Within BLYP, BaAg5Zn2 (Immm) (remark: doubtful: it includes the strain energy of another functional's geometry) is found to have a formation energy of -0.15 eV/atom.